half-Heusler HfPtGe by PET-MAD-S 1.6 (machine-learned potential) → ΔE_f -1.06 eV/atom
monoclinic WO3 (No. 14), [100] axis strained by -3%, remaining dimensions unchanged by r²SCAN (remark: without LO-TO splitting) → highest optical phonon frequency at Γ 1073 cm-1
MnRh2Ga (No. 225), +1.5% strain applied along the [001] axis by MACE-MPA-0 (machine-learned potential) → V/N 14.0 Å³/atom
Rh5Sn (No. 65) by HSE12 → calculated energy gap 0.00 eV